DFT results

DFT-PBEsol run on tetragonal Nb₂MoRu₄Ag (P4/mmm), Cu on the Ag site (CuAg), 1 in 4 finished: density of electronic states g(E) within roughly 0.4 eV on either side of the Fermi level = 0.747 states/eV per atom
WC run on orthorhombic Sr₅Cu₃ (Fmmm), Pd on the Cu site (PdCu) (8-fold site), 1 in 12 finished: density of electronic states g(E) within roughly 0.4 eV on either side of the Fermi level = 0.657 states/eV per atom
AM05 run on tetragonal Ti₂Sn (I4/mmm) finished: density of electronic states g(E) within roughly 0.4 eV on either side of the Fermi level = 1.034 states/eV per atom
DFT-HSE06 run on cubic CrIr₃ (Pm3̄m), Ru on the Cr site (RuCr), 1 in 8 finished: density of electronic states g(E) within roughly 0.4 eV on either side of the Fermi level = 0.528 states/eV per atom, DOS spin polarization near E_F = 36.74 %, maximum local spin moment = 2.982 μB
r2SCAN+rVV10 run on tetragonal Sc₈Fe₂InGa₅ (I4/mmm) finished: density of electronic states g(E) within roughly 0.4 eV on either side of the Fermi level = 0.398 states/eV per atom
vdW-DF-C09 run on rhombohedral ZnNbF₆ (R3̄), neutral F interstitial (Fᵢ), 32-atom cell (remark: doubtful: the average over energy may be far from the value at the Fermi level itself, and can even change the other way) finished: density of electronic states g(E) within roughly 0.4 eV on either side of the Fermi level = 0.830 states/eV per atom
HSE12 run on trigonal TaNb₃W₂C₃ (P3m1), neutral missing W atom (VW) (site 2 of 2), 36-atom cell finished: density of electronic states g(E) within roughly 0.4 eV on either side of the Fermi level = 0.285 states/eV per atom
DFT-r2SCAN run on triclinic Ti₅Hf₂C₂N₅ (P1̄), neutral missing N atom (VN) (next to 3 Hf and 3 Ti), 28-atom cell finished: density of electronic states g(E) within roughly 0.4 eV on either side of the Fermi level = 0.336 states/eV per atom
DFT (LDA) run on orthorhombic HfTa₂Zr₃GaBi₂ (Amm2) finished: density of electronic states g(E) within roughly 0.4 eV on either side of the Fermi level = 0.672 states/eV per atom
DFT-PBEsol run on NbMo5Pt2 (P-4m2), neutral Nb vacancy, 32-atom cell finished: density of electronic states g(E) within roughly 0.4 eV on either side of the Fermi level = 1.012 states/eV per atom
DFT-PBEsol run on Zr2Pd2Ag2InAl (P-4m2), neutral In-on-Pd antisite, 32-atom cell finished: density of electronic states g(E) within roughly 0.4 eV on either side of the Fermi level = 0.347 states/eV per atom
DFT-HSE06 run on tetragonal CaPtGa₅ (P4/mmm), Zn on the Ga site (ZnGa) (12-fold site), 1 in 20 finished: density of electronic states g(E) within roughly 0.4 eV on either side of the Fermi level = 0.255 states/eV per atom
HSE12 run on orthorhombic Zr₃TaSi₂ (Fmm2), neutral missing Si atom (VSi), 36-atom cell finished: density of electronic states g(E) within roughly 0.4 eV on either side of the Fermi level = 0.352 states/eV per atom
DFT-r2SCAN run on trigonal Ga₇AlN₅P₃ (P3m1), As on the N site (AsN) (site 5 of 5), 1 in 15 finished: density of electronic states g(E) within roughly 0.4 eV on either side of the Fermi level = 0.037 states/eV per atom
DFT-r2SCAN run on orthorhombic LaIrPdSb₂ (Cmme) (remark: doubtful: the k-mesh, or the interpolation on it, may be too coarse) finished: density of electronic states g(E) within roughly 0.4 eV on either side of the Fermi level = 0.398 states/eV per atom
DFT (LDA) run on cubic V₄PS₈ (F4̄3m) finished: density of electronic states g(E) within roughly 0.4 eV on either side of the Fermi level = 0.659 states/eV per atom, DOS spin polarization near E_F = -0.69 %, maximum local spin moment = 0.100 μB
DFT-PBEsol run on tetragonal Mn₂RuZnN (P4/mmm) finished: density of electronic states g(E) within roughly 0.4 eV on either side of the Fermi level = 0.673 states/eV per atom, maximum local spin moment = 2.046 μB
DFT-PBEsol run on AlB2-type ZrB2 (P6/mmm), P substituting for B, 1 in 16 finished: density of electronic states g(E) within roughly 0.4 eV on either side of the Fermi level = 0.196 states/eV per atom
rMS-RPBEl run on Ni3In (Pm-3m) finished: density of electronic states g(E) within roughly 0.4 eV on either side of the Fermi level = 0.733 states/eV per atom, DOS spin polarization near E_F = -47.10 %, maximum local spin moment = 0.349 μB
DFT-PBEsol run on tetragonal RuSn₂ (I4/mcm), Fe on the Ru site (FeRu), 25% Fe finished: density of electronic states g(E) within roughly 0.4 eV on either side of the Fermi level = 0.679 states/eV per atom, DOS spin polarization near E_F = -20.45 %, cell spin magnetic moment = 2.23 μB, maximum local spin moment = 2.080 μB
HSE12s run on trigonal La₉In₃N₂ (P3̄m1), C on the N site (CN), 1 in 4 finished: density of electronic states g(E) within roughly 0.4 eV on either side of the Fermi level = 0.651 states/eV per atom
DFT-r2SCAN run on Sr3CoZnO6 (R-3c), In substituting for Zn, 1 in 4 (remark: doubtful: the run may have ended in a false, metastable or unconverged electronic or spin state) finished: density of electronic states g(E) within roughly 0.4 eV on either side of the Fermi level = 0.268 states/eV per atom, DOS spin polarization near E_F = -90.46 %
r2SCAN-L run on Mo3S3I (R-3), Br substituting for I, 1 in 4 finished: density of electronic states g(E) within roughly 0.4 eV on either side of the Fermi level = 0.601 states/eV per atom
DFT-PBEsol run on trigonal K₃HfTa₂O₉ (P3̄m1), Ru on the Ta site (RuTa), 1 in 6 finished: density of electronic states g(E) within roughly 0.4 eV on either side of the Fermi level = 0.309 states/eV per atom
DFT-PBEsol run on cubic Ta₄GaTe₄Se₄ (F4̄3m), Ge on the Ga site (GeGa), 1 in 4 finished: density of electronic states g(E) within roughly 0.4 eV on either side of the Fermi level = 0.605 states/eV per atom
r2SCAN+rVV10 run on tetragonal Ti₃B₂ (P4/mbm), neutral missing B atom (VB), 30-atom cell finished: density of electronic states g(E) within roughly 0.4 eV on either side of the Fermi level = 0.976 states/eV per atom
DFT-PBEsol run on BaPdSn3 (I4mm), neutral Pd-on-Sn antisite (8-fold site), 25-atom cell finished: density of electronic states g(E) within roughly 0.4 eV on either side of the Fermi level = 0.406 states/eV per atom
DFT-HSE06 run on triclinic TiNb₄TaC₆ (P1), neutral missing Nb atom (VNb) (site 4 of 4), 36-atom cell finished: density of electronic states g(E) within roughly 0.4 eV on either side of the Fermi level = 0.238 states/eV per atom
r2SCAN+rVV10 run on trigonal NbSn₂S₃Se₃ (P3m1), Cl on the Se site (ClSe) (site 1 of 3), 1 in 12 (remark: doubtful: the average over energy may be far from the value at the Fermi level itself, and can even change the other way) finished: density of electronic states g(E) within roughly 0.4 eV on either side of the Fermi level = 0.205 states/eV per atom
WC run on TaVPd6 (P4/mmm), Zr substituting for Ta, 1 in 4 finished: density of electronic states g(E) within roughly 0.4 eV on either side of the Fermi level = 0.703 states/eV per atom, cell spin magnetic moment = 8.023 μB, maximum local spin moment = 1.955 μB
DFT-r2SCAN run on tetragonal RhPd₂In₄ (I4/mmm), neutral Rh on the In site (RhIn), 28-atom cell finished: density of electronic states g(E) within roughly 0.4 eV on either side of the Fermi level = 0.433 states/eV per atom
DFT (LDA) run on orthorhombic nickel germanide (Pnma), (010) surface, 6.9 Å film finished: density of electronic states g(E) within roughly 0.4 eV on either side of the Fermi level = 0.523 states/eV per atom